Calculated properties

crystal	symmetry	case	functional	remark	result
Y- and F-doped o-HfO2 (Pca2₁), Y on 12.5% of cation sites and F on 6.25% of anion sites	-	zero external stress, one Hf28Y4O60F4 SQS supercell, one domain, index 1 for the long axis and 3 for the polar axis, pointing along P relative to fluorite	hybrid DFT (HSE06)	not checked against measurements	C11 368 GPa; C22 391 GPa; C33 390 GPa; C23 131 GPa; C13 110 GPa; C12 141 GPa
a Si vacancy near the interface of SiO2 on Si(001) (model 3)	-	8.8 Å into the Si from interface 2, at a site bonded to 4 Si	HISS	one site in one model; the same calculation in HSE06 missed its lab check	(+1/0) charge transition level above the Si VBM 0.30 eV
SiBrN(CH3)2 on Si-terminated TaSi2(10-12)	-	-	rev-vdW-DF2	-	net atoms-in-molecules (AIM) charge of the adsorbate -0.68 e; ΔΦ (after minus before adsorption) at one adsorbate per 1.53 nm² -0.39 eV; highest-frequency harmonic mode of the adsorbate 3036 cm⁻¹
amorphous In-Ga-Zn oxide (In:Ga:Zn = 1:1:2)	-	O atom (bonded to 1 Ga and 2 Zn; 2.81 Å from the defect) at interstitial H (charge -1; as H on metal; nearest metals Zn at 1.7 Å, In at 1.9 Å, Zn at 3.2 Å, Ga at 3.3 Å and Ga at 3.3 Å)	DFT (r2SCAN)	such values missed their lab check; a learned potential made the glass; usually not the lowest form at this charge	C_Q (e²qQ/h) of ¹⁷O 3.86 MHz; asymmetry parameter η of the electric field gradient tensor 0.62
gaseous Nb(O)H⁺	-	doublet, cation of: hydridooxoniobium	ωB97X-D3(BJ)	-	harmonic wavenumber of normal mode 1 of 3 in order of increasing frequency 605 cm⁻¹; harmonic wavenumber of normal mode 2 of 3 in order of increasing frequency 1152 cm⁻¹; harmonic wavenumber of normal mode 3 of 3 in order of increasing frequency 1956 cm⁻¹
zincblende Ge0.5Si0.5	F-43m	manganese replacing silicon (MnSi)	DD-RSH-CAM	this charge state isn't settled	shortest Mn–Ge separation, defect charge +1 2.51 angstrom; off-center displacement of Mn (charge state +1) 0.17 angstrom; shortest Mn–Ge separation, defect charge 0 2.50 angstrom; off-center displacement of Mn (charge state 0) 0.07 angstrom; shortest Mn–Ge separation, defect charge -1 2.47 angstrom; off-center displacement of Mn (charge state -1) 0.08 angstrom
free-standing (110) slab of monoclinic (P21/c) Hf0.5Zr0.5O2 with 4 cation layers	-	interleaved Hf and Zr atomic planes, adsorbate-free	r2SCAN+rVV10	this method missed its lab check	interlayer relaxation between cation layers 1 and 2 relative to the bulk (numbered from the surface, averaged over both faces) -21.6 %; interlayer relaxation between cation layers 2 and 3 relative to the bulk (numbered from the surface, averaged over both faces) 14.7 %
surface decomposition of CH2OH* to CHOH* + H* on the Al termination of Al3Ta(110)	-	-	harmonic transition-state theory on rev-vdW-DF2	this method missed its lab check on barriers	lg(k_fwd/s⁻¹) at 200 °C -2.2; lg(k_fwd/s⁻¹) at 300 °C 0.4; lg(k_fwd/s⁻¹) at 400 °C 2.2; log₁₀(k_−1/s⁻¹), reverse step, per site with θ = 1 for each reacting adsorbate, T = 300 °C 8.8
neutral K atom interacting with a neutral Sc atom in vacuum	-	state: lowest found, energy reference: free atoms	scalar-relativistic CCSD(T)	not checked against measurements	interatomic potential at 0.2 Å 7758.4 eV; interatomic potential at 0.25 Å 4988.1 eV; interatomic potential at 0.3 Å 3292.0 eV; interatomic potential at 0.35 Å 2255.9 eV; interatomic potential at 0.4 Å 1605.0 eV; interatomic potential at 0.45 Å 1172.1 eV
intermetallic Y3Rh3Ga8	Immm	r2SCAN-optimized geometry with lattice parameters a < b < c	LAK + Boltzmann transport with a constant relaxation time	the same calculation in r2SCAN missed its lab check on Hall coefficients for a constant mean free path; the mean Hall coefficient's sign depends on the scattering that is assumed	ordinary R_H at 295 K (H ∥ a, low-field limit, negative if electron-like) -8.18 ×10⁻¹⁰ m³/C; ordinary R_H at 295 K (H ∥ b, low-field limit, negative if electron-like) -0.675 ×10⁻¹⁰ m³/C; ordinary Hall coefficient R_0 in the low-field limit (T = 295 K, H ∥ c, negative for electrons) 0.199 ×10⁻¹⁰ m³/C; ordinary R_H at 295 K (low-field limit, directional average, negative if electron-like) -2.88 ×10⁻¹⁰ m³/C
gaseous tetrachlorooxotungsten (WOCl4)	-	Cl atom (bonded to W; one of 4 alike), isolated-molecule calculation	r2SCAN on r2SCAN+rVV10 geometries	-	ground-state q_Bader(Cl) -0.46 e; atoms-in-molecules (AIM) charge on Cl with the core vacancy present and its charge counted 0.13 e
gaseous AsH(OH)	-	name: hydrido(hydroxo)arsenic	ωB97M-V//ωB97X-D3(BJ)	-	As 4p AO contribution to the excess-electron MO (optimized anion) 95 %; RMS radius of the excess-electron orbital in the relaxed anion 1.8 angstrom
gaseous GaHCl⁻	-	singlet, anion of: chlorohydridogallium	ωB97X-D3(BJ)	-	net atomic charge of gallium in the Hirshfeld scheme -0.23 e; net atomic charge of hydrogen in the Hirshfeld scheme -0.27 e; net atomic charge of chlorine in the Hirshfeld scheme -0.50 e
amorphous ternary oxide containing indium and gallium in a mole ratio of 1 to 2	-	Ga atom (bonded to 5 O at 1.84 to 2.27 Å), quenched sample no. 1, free of defects	DFT (r2SCAN)	such values missed their lab check; a learned potential made the glass	⁷¹Ga quadrupolar coupling constant C_Q 15.8 MHz; asymmetry parameter η of the electric field gradient tensor 0.61
vacancy of S beside a vacancy of S in the same plane in free-standing monolayer WSSe (Janus 2H)	-	-	rev-vdW-DF2	-	thermodynamically stable charge state with the Fermi level at mid-gap 0.00 e
Ga0.75Sc0.25N (wurtzite), Lu content 12.5% of cation sites	-	zero stress, one Ga30Sc12Lu6N48 special quasirandom structure (SQS)	hybrid DFT (HSE06)	not checked against measurements	κ_⊥ (static, perpendicular to c, fixed strain) 10.36; ε_∥(0) for E ∥ c at fixed strain 13.87
hydroxylated (0001) surface of α-Al2O3 with a bridging OH density of 15.3 nm⁻²	-	C atom (in C2H5Zn; bonded to 3 H and C) of the adsorbed product of the step O-H* + ZnEt2 → O-ZnEt* + C2H6, adsorption density 0.73 nm⁻²	r2SCAN ΔSCF on r2SCAN+rVV10 geometries	its lab check passed, but had no case like this; the product may have lower forms	C 1s binding energy (referenced to the vacuum level of the adsorbate-free surface, calibrated to one measured line) 288.99 eV
the gas-phase dissociation SiI(OMe)3 → SiI(OMe)2 + OCH3	-	-	ωB97M-V//ωB97X-D3(BJ)	not checked against measurements	0 K bond dissociation energy 5.12 eV
O at the coincidence interface of Rh(111) with TiN(001)	-	most stable interstitial site, one solute atom per 1.00 nm², matched at 16:11 surface cells, rotated by 4.3°, TiN strained by 2.4% and -0.8%	DFT (r2SCAN)	not checked against measurements; an idealized interface, with no sites tried inside the TiN	segregation energy from interstitial solution in bulk rhodium (negative when the solute is bound) -1.87 eV
SiF3* → SiF2* + F* on the Si-terminated (10-11) surface of hexagonal MoSi2	-	-	harmonic transition-state theory on rev-vdW-DF2	this method missed its lab check on barriers	lg(k_fwd/s⁻¹) at 200 °C 11.7; lg(k_fwd/s⁻¹) at 300 °C 11.8; lg(k_fwd/s⁻¹) at 400 °C 11.9; log₁₀(k_−1/s⁻¹), reverse step, per site with θ = 1 for each reacting adsorbate, T = 300 °C 11.5
gaseous SnFI2	-	name: fluorodiiodotin	ωB97X-D3(BJ)	-	zero-point energy E_ZP 0.083 eV
TiN (100), bare	-	reaction MoCl5 → MoCl5* (between the inhibitors) at a full inhibitor layer of methanethiol (bound by MeSH → CH3S* + ½ H2; 6.2 per nm²), less one molecule per cell,, surface cell area 1.78 nm², p = 10 Pa	transition-state theory on rev-vdW-DF2//r2SCAN+rVV10	not checked against measurements; from a constrained structure, not a true saddle; its electronic state is in doubt; the adsorbed precursor is ionized, so this holds only at about one per cell; the product can fall back, so it assumes a further step that takes 1 s; the top may be a constrained point on the way into the layer; with estimated vibrations	common logarithm of the net per-site reaction rate in s⁻¹ at 250 °C, competition from other reactions ignored 1.0; common logarithm of the net per-site reaction rate in s⁻¹ at 400 °C, competition from other reactions ignored -2.6; common logarithm of the net per-site reaction rate in s⁻¹ at 550 °C, competition from other reactions ignored -4.8
first-formed intermediate in the aqueous reaction of HF2⁻ with the SiO2 model cluster Si(OH)3-OSiH3 that breaks the silicon–oxygen bond	-	2 further explicit waters, etchant at 1 mol/L, associative path; at this point: adduct	B3LYP-D4/C-PCM	-	Si-O bond distance (bond to the leaving group) 1.673 angstrom; Si–F distance to the incoming group 1.761 angstrom; angle between the newly bound group and the leaving group at the reaction center 90 degrees
prereaction complex for MoO2Br2(g) + C6H5OH(g) → MoO2(OC6H5)Br(g) + HBr(g)	-	singlet; second reactant: a molecular model of a phenolic hydroxyl; surface modeled: an oxidised carbon mask, or a resist	PW6B95-D3(BJ)//ωB97X-D3(BJ)	not checked against measurements	enthalpy relative to the separated reactants at 298 K -28.7 kJ mol⁻¹
amorphous ternary oxide containing indium and zinc in a mole ratio of 1 to 3	-	Zn atom (neighbours O at 1.94, 1.99, 2.01 and 2.09 Å; H at 2.18 Å; nearest metal Zn at 2.69 Å; 2.18 Å from the defect) at interstitial H (charge 0; as H on metal; nearest metals Zn at 1.9 Å, Zn at 2.2 Å, Zn at 2.7 Å, Zn at 2.7 Å and Zn at 2.9 Å)	HSE06 on r2SCAN geometries	a learned potential made the glass; this form is never the stable one in HSE06	integrated s spin density within the atom's PAW sphere -0.006 electrons; l = 1 projected spin population in the atom's PAW augmentation sphere -0.004 electrons; on-site d spin population (PAW sphere) 0.011 electrons
gas-phase reaction In(OH)3 → In(OH)2 + OH	-	-	PBE0-D3(BJ)	-	reactant In-O distance to the leaving group 1.974 angstrom; Σ(Wiberg-Mayer bond orders) to the leaving ligand 0.80; relaxed force constant of the bond that breaks 309 N/m; total Bader charge of the departing ligand in the reactant complex -0.61 e; electronic bond dissociation energy without fragment relaxation 347 kJ mol⁻¹
hydroxylated monoclinic ZrO2(-111), with 4.5 bridging OH per nm², carrying the product of O-H* + MoO2Cl2 → O-MoO2Cl* + HCl	-	reaction MoO2Cl* + H2 → MoHOCl(OH)*, 1.33 nm² cell, gas at 10 Pa	transition-state theory on r2SCAN+rVV10	not checked against measurements; the precursor's own reaction is doubtful; with estimated vibrations	base-10 logarithm of the Arrhenius A factor for reaction from the adsorbed precursor state in s⁻¹ at 250 °C 11.5; log10(k/s⁻¹) from the adsorbed state at 250 °C -4.7
Ru(0001) covered by one pseudomorphic Co monolayer	-	-	r2SCAN+rVV10	the added element's arrangement is assumed	workfunction 4.6 eV
the gas-phase dissociative ionization e⁻ + InFBr2 → InFBr⁺ + Br + 2 e⁻	-	-	B2GP-PLYP-D3(BJ)//ωB97X-D3(BJ)	not checked against measurements	reaction threshold energy from thermochemistry at 0 K 11.45 eV
S at the Σ19 (116)[1-10] symmetric tilt grain boundary in bcc Mo	-	most favorable interstitial site, 1 solute per 0.61 nm² of boundary	DFT (r2SCAN)	this method missed its lab check	segregation energy relative to a substitutional site in bulk Mo (negative = favorable segregation) -3.31 eV
amorphous phase of In-Ga-Zn-O with 2:1:2 cation stoichiometry	-	O atom (bonded to 3 In and 1 Zn; 2.67 Å from the defect) at an O vacancy holding one H (charge +1; as H on metal; the missing O was bonded to 3 In and 1 Ga; nearest metals Ga at 1.9 Å, In at 2.2 Å, In at 2.4 Å, In at 2.5 Å and Ga at 3.4 Å)	DFT (r2SCAN)	such values missed their lab check; a learned potential made the glass	C_Q (e²qQ/h) of ¹⁷O 3.33 MHz; asymmetry parameter η of the electric field gradient tensor 0.12
aqueous conversion of [In(C2O4)(OH)(H2O)3] (octahedral, singlet, ligand bound by 2 carboxyl O) to [In(C2O4)(OH)(H2O)4] (pentagonal bipyramidal, singlet, ligand bound by 2 carboxyl O)	-	balanced by liquid water; ligand, in any protonation state: oxalate	ωB97M-V/SMD//B3LYP-D4 with no outer waters	not checked against measurements	standard Gibbs free energy change at 25 °C 14.3 kJ mol⁻¹